When the trigonal CaMg2Bi2(11-20) surface (P-3m1, No. 164) (slab thickness = 4.7 Å) is calculated with DFT-PBE, the E_vac − E_CBM is 2.89 eV.
When the monoclinic CuGaSSe(010) surface (Cc, No. 9) (slab thickness = 7.7 Å) is calculated with DFT-HSE06, the E_vac − E_CBM is 3.56 eV.
We ran DFT-HSE06 on a freestanding sheet of rhombohedral WSSe (R3m, No. 160) (2 ML) (remark: doubtful) and found that its E_vac − E_CBM is 4.41 eV.
We ran DFT-PBE on the (0001) surface of 4H-Ge (P63/mmc) (13.4 Å film, hydrogen-capped) and found that its E_vac − E_CBM is 4.23 eV.
Experiment gives AlAs (F-43m) an electron affinity of 3.5 eV (300 K). When the (110) surface of zinc-blende AlAs (F-43m) (4.0 Å film) is calculated with revPBE+D3(BJ), the E_vac − E_CBM is 3.71 eV.
When the hexagonal AlInO3(10-10) surface (P6_3/mmc, No. 194) (slab thickness = 5.6 Å) is calculated with optB88-vdW, the E_vac − E_CBM is 4.80 eV.
We ran DFT (LDA) on a freestanding sheet of monoclinic SnPt4Se10 (C2/m, No. 12) (2 ML) and found that its E_vac − E_CBM is 4.99 eV.
We ran DFT-PBE on neutral V_S in a sheet of ordered SnSe0.5S1.5 (36 atoms/cell) (remark: doubtful) and found that its E_vac − E_CBM is 5.27 eV.
We ran PBE+D3(BJ) on a freestanding sheet of monoclinic BiSbTe3 (C2/m, No. 12) (2 ML) and found that its E_vac − E_CBM is 4.36 eV.
We ran DFT (LDA) on the trigonal CuGaS2(11-20) surface (P3m1, No. 156) (slab thickness = 3.7 Å) and found that its E_vac − E_CBM is 3.57 eV.
When the (110) surface of Ca3BN3 (P4/mmm) (7.6 Å film) is calculated with DFT-PBE, the E_vac − E_CBM is 2.06 eV.
Measurements on SiO2 (amorphous) find an electron affinity of 0.9 eV (298 K). We ran r²SCAN+D4 on a (001)-oriented surface of stishovite (SiO2) (P4_2/mnm, No. 136) (slab thickness = 8.1 Å) and found that its E_vac − E_CBM is 4.05 eV.
We ran PBE0@PBE on neutral V_Se in a sheet of WSeTe (36 atoms/cell) (remark: doubtful) and found that its E_vac − E_CBM is 3.55 eV.
When a sheet of GeSSe is calculated with DFT-PBE (remark: doubtful), the E_vac − E_CBM is 5.54 eV.
When a (001)-oriented surface of reidite (ZrSiO4) (slab thickness = 10.5 Å) is calculated with DFT (LDA), the E_vac − E_CBM is 3.64 eV.
We ran PBE+D3 on the (11-20) surface of CdInAlO4 (R3m) (6.7 Å film) and found that its E_vac − E_CBM is 4.77 eV.
When the monoclinic NaAgH2F4(010) surface (C2/m, No. 12) (slab thickness = 8.8 Å) is calculated with DFT-PBEsol, the E_vac − E_CBM is 3.09 eV.
When the (10-10) surface of 2H-SiC (P63mc) (13.3 Å film, hydrogen-capped) is calculated with HSE06@PBE, the E_vac − E_CBM is 1.95 eV.
We ran DFT-PBE on the (100) surface of GeSiO4 (Pmn21) (7.0 Å film) and found that its E_vac − E_CBM is 5.78 eV.
We ran DFT (LDA) on the tetragonal ordered Sn0.5Si0.5O2(110) surface (I4_1/amd, No. 141) (slab thickness = 9.3 Å) and found that its E_vac − E_CBM is 6.76 eV.
We ran DFT-PBE on the (101) surface of La2O2Te (I4/mmm) (3.9 Å film) and found that its E_vac − E_CBM is 1.45 eV.
Experimentally, TiO2 (phase not stated) has an electron affinity of 4.1 eV (from conduction band minimum versus vacuum). When the alpha-PbO2-type TiO2(001) surface (slab thickness = 4.9 Å) is calculated with DFT-HSE06, the E_vac − E_CBM is 4.02 eV.
We ran r²SCAN+D4 on the (11-20) surface of HgZnSSe (P3m1) (8.1 Å film) and found that its E_vac − E_CBM is 4.25 eV.
When the (110) surface of HfSiO4 (F-43m) (5.8 Å film) is calculated with DFT-PBEsol, the E_vac − E_CBM is 4.38 eV.